According to HSE12s, rhombohedral Bi (-1.5% strain applied along the [1-100] axis) has a theoretical VBM–CBM gap of 0.00 eV. In the lab, unstrained Bi (R-3m) shows a smallest direct gap of 0.01 eV (semimetal, gap at L point, approximate).

At the DFT-HSE06 level, Bi1 Ca2 Sb2 (Immm) (+2.4% (100) biaxial strain, out-of-plane dimension fixed) shows a theoretical VBM–CBM gap of 0.00 eV.

At the DFT (LDA) level, full-Heusler Sr2AuBi (in the Sr2AuSb lattice) shows a theoretical VBM–CBM gap of 0.31 eV.

According to MS-B86bl, Si4 Ti1 W1 Zr2 (Pm) has a theoretical VBM–CBM gap of 0.00 eV.

According to DFT-PBEsol, N4 W1 Zr3 (Pmm2) has a theoretical VBM–CBM gap of 0.00 eV.

At the HISS+SOC level, Cd2 Pb1 Te3 (Cc) shows a theoretical VBM–CBM gap of 1.67 eV.

According to HSEsol, Cs1 In2 Na1 Si2 (P4mm) has a theoretical VBM–CBM gap of 0.00 eV.

At the DFT-HSE06 level, zinc-blende ZnSe (F-43m) ([110] axis strained by +4.5%, remaining dimensions unchanged) shows a theoretical VBM–CBM gap of 2.12 eV. Measurements on unstrained ZnSe (F-43m) find a band gap of 2.69 eV.

According to DFT-PBEsol, As4 Cu1 W1 Zn2 (I-42m) has a theoretical VBM–CBM gap of 0.00 eV.

At the PBEsol+SOC level, Y2LuFeO (P4/mmm) (at 15 GPa) shows a theoretical VBM–CBM gap of 0.00 eV.

At the r²SCAN+SOC level, Ag2 Ca1 Ga4 (I4/mmm) shows a theoretical VBM–CBM gap of 0.00 eV.

At the HSE06+D3 level, F2 O6 P2 Te1 (P-3) (biaxially strained by +1% in the (0001) plane) shows a theoretical VBM–CBM gap of 5.05 eV.

According to HISS+SOC, YAu4CuGa2 (P4/mmm) has a theoretical VBM–CBM gap of 0.00 eV.

At the DFT-HSE06 level, Ge3 Sn1 (R3m) (biaxially strained by -0.5% in the (0001) plane) shows a theoretical VBM–CBM gap of 0.00 eV.

At the rVV10 level, Hf1 Pt3 S8 (P-3m1) shows a theoretical VBM–CBM gap of 0.33 eV.

At the DFT-HSE06 level, Ti5VNiPd (Pmm2) shows a theoretical VBM–CBM gap of 0.00 eV.

According to DFT-HSE06, Pt7Al (Fm-3m) (on the lattice of Ir7Al) has a theoretical VBM–CBM gap of 0.00 eV.

According to SCAN, Ga1 P3 Sb2 (R3) has a theoretical VBM–CBM gap of 0.00 eV.

At the DFT (LDA) level, Ge1 S2 (I-42d) (remark: doubtful: it relaxed to a cell whose proportions differ from the given one's by over 8%) shows a theoretical VBM–CBM gap of 2.29 eV. When Ge1 S2 (amorphous, glass) is measured, the optical gap is 3.2 eV (approximate).

According to DFT-HSE06, Co6 In2 Sc3 Zn1 (C2/m) has a theoretical VBM–CBM gap of 0.00 eV.

According to DFT-HSE06, LaHfP2 (R-3m) has a theoretical VBM–CBM gap of 0.00 eV.

According to DFT-HSE06, Mg4 Se1 Te3 (I-42m) (biaxially strained by -0.8% in the (001) plane) has a theoretical VBM–CBM gap of 3.11 eV.

According to r²SCAN+D4, CsRb2KI4 (Cmmm) has a theoretical VBM–CBM gap of 4.48 eV.

According to HISS, Cu4 Si1 (I4/m) (+2.25% strain applied along the [001] axis) has a theoretical VBM–CBM gap of 0.00 eV.

At the B3PW91 level, Au1 Sb1 Te1 (C2/c) shows a theoretical VBM–CBM gap of 0.98 eV.

At the optB88-vdW level, Ge1 Hf1 Ta1 (Fmmm) shows a theoretical VBM–CBM gap of 0.00 eV.

At the DFT-HSE06 level, La1 O3 Y1 (P-3m1) (at a pressure of 5 GPa) shows a theoretical VBM–CBM gap of 5.50 eV.

According to DFT (LDA), B19 TiPd (Pmma) (+2.4% biaxial strain in the (100) plane, other dimensions held) has a theoretical VBM–CBM gap of 0.00 eV.

At the r²SCAN+rVV10 level, SrGe4O9 (C2) shows a theoretical VBM–CBM gap of 3.87 eV.

At the DD-r²SCANH level, 2H-SnS2 shows a theoretical VBM–CBM gap of 2.53 eV. Experimentally, SnS2 (P-3m1) has a band gap of 2.2 eV (CdI2 type, berndtite).

According to DFT (LDA), C1 Mg1 Ti3 (Pm-3m) has a theoretical VBM–CBM gap of 0.00 eV.

According to DFT-HSE06, wurtsalt ZnZrN2 (at a pressure of 10 GPa) has a theoretical VBM–CBM gap of 3.17 eV.